Simulation summary

Calculations on a neutral vacant Al site (site 3 of 3) in Cu2GaAl3 [P-4m2] (48-atom cell) with SOGGA yield a density of states N(E) averaged over approximately EF ± 0.4 eV of 0.336 states/eV per atom. With GAM, we obtain for Pt-site Ni (12-fold site) in Pt5Sn2 [P4/mmm] (1 in 20) a substitutional energy of 0.2 eV. With r2SCAN, we obtain for a neutral vacant C site (next to 4 Nb and 2 Ta) in TaNb4VC3 [P1] (36-atom cell, from the pure elements) an E_f of 3.1 eV. Calculations on SrNbO3 [Pnma] with TM (remark: doubtful: it includes the strain energy of another functional's geometry) yield a heat of formation of -3.0 eV atom⁻¹. Calculations on Ti-site Ta in TiPdGe [P31m] (1 in 9) with optB88-vdW (remark: doubtful: it includes the strain energy of another functional's geometry) yield a substitutional energy of 1.0 eV. With HSE06+D3(BJ), we obtain for ScSiSe3 [R-3] a computed smallest direct gap of 2.155 eV and a reciprocal of the direction-averaged inverse hole effective mass of 1.881 m₀. With HSE06, we obtain for a nanosheet of CaSn2Br6 [C2/m] (3 layers) an effective mass of electrons of 0.43 m₀. Calculations on the (10-11) surface of Au3Cu [P6_3/mmc] (10.1 Å film) with r2SCAN yield an E_vac − EF of 4.8 eV. With r2SCAN, we obtain for the (111) surface of Tl2PtCl6 [Fm-3m] (22.4 Å film) a CBM depth below vacuum of 5.2 eV. With r2SCAN, we obtain for F-site O in Fr2RbLuF6 [Fm-3m] (1 in 18) a total magnetic moment per cell of 1 μB and a maximum site-projected spin moment of 0.871 μB. Calculations on La-site Hf in rhombohedral perovskite LaCuO3 (1 in 8) with PBEsol yield a substitutional energy of 0.1 eV. Calculations on the (10-10) surface of Ba2Pd6GaAs [R-3m] (7.6 Å film) with PET-MAD-S 1.6 (machine-learned potential) yield a surface energy of 1.0 J/m². Calculations on CoSb2O6 [P-31m] with PBEsol+SOC (remark: not the ground state) yield a magnetic moment of 0.3 Bohr magnetons per atom. Calculations on the (11-20) surface of AgCuZn2 [R-3m] (4.1 Å film) with MACE-MPA-0 (machine-learned potential) yield a surface energy of 0.9 J/m². With optB88-vdW, we obtain for RuIr2Cu2Al4 [I-4m2] (remark: doubtful: it includes the strain energy of another functional's geometry) a heat of formation of -0.1 eV atom⁻¹. With rev-vdW-DF2, we obtain for Ti3NbS8 [P-3m1] a density of states N(E) averaged over approximately EF ± 0.4 eV of 0.389 states/eV per atom and a formation energy referenced to the P-3m1 phases of TiS2 and NbS2 of 0.914 meV per atom. With LDA, we obtain for the (100) surface of InAu2Sb [Pmmn] (4.3 Å film) (remark: doubtful: it includes the strain energy of another functional's geometry) a surface energy of 1.0 J/m². Calculations on Rb2K2Zn2SiGe [Amm2] with PBEsol yield a crystallographic density Dx of 3.147 g/cc, a mean nearest-neighbor separation of 2.966 Å, a unit-cell parameter a of 6.144 Å, a lattice parameter b of 10.59 Å, a c lattice constant of 7.792 Å and a mean Ge–neighbor distance (2 nearest neighbors) of 2.405 Å. With HSE06, we obtain for vanadium-site Li in C15 Laves phase TaV2 (1 in 16) a density of states N(E) averaged over approximately EF ± 0.4 eV of 0.657 states/eV per atom. Calculations on the (001) surface of GeSi3 [Pmmn] (5.5 Å film, hydrogen-capped) with EV93 yield a computed VBM–CBM gap of 2.2 eV. Calculations on Sn3SbBi3 [P-1] with HSE06 yield a density of states N(E) averaged over approximately EF ± 0.4 eV of 0.460 states/eV per atom. Calculations on Zn2OS [I-42d] with r²SCAN+rVV10 yield a volume of 15 Å³/atom. With LDA, we obtain for the (100) surface of BeZnGe2As4 [I-4] (13.8 Å film) a CBM depth below vacuum of 4.5 eV. With PBEsol, we obtain for the (10-10) surface of InSbSe2 [R-3m] (12.0 Å film) an ionization potential (IP) of 4.6 eV. With PBEsol, we obtain for In substituting for Pd (next to 8 Zr) in HfZr3Pd2 [P4mm] (1 in 8) a substitutional energy of 1.1 eV. Calculations on a neutral Ge vacancy (next to 4 Sn) in Sn2GeSi [Cm] (24-atom cell) with optB88-vdW yield a density of states N(E) averaged over approximately EF ± 0.4 eV of 0.212 states/eV per atom. With PET-OMat-S (machine-learned potential), we obtain for Y6PSb5 [C2/m] an incompressibility of 60 GPa. With HSE06, we obtain for a sheet of CaPb2Br6 a unit-cell parameter a of 4.403 Å, a lattice parameter b of 23.05 Å and a thickness excluding van der Waals radii of 3.284 Å. With r²SCAN+rVV10, we obtain for V2GaC MAX phase a density of states N(E) averaged over approximately EF ± 0.4 eV of 0.563 states/eV per atom. With mBEEF, we obtain for In3Ga4AlSb8 [Cm] a computed energy gap between occupied and unoccupied states of 0.000 eV. Calculations on a neutral Li-on-Fe antisite defect in LiFeO3 [R-3] (40-atom cell) with TASK yield a total magnetic moment per cell of 3 μB and a maximum site-projected spin moment of 2.719 μB. Calculations on a neutral vacant Au site (site 1 of 4) in Pt2PdAu9 [P4/mmm] (24-atom cell) with TM yield a density of states N(E) averaged over approximately EF ± 0.4 eV of 0.484 states/eV per atom.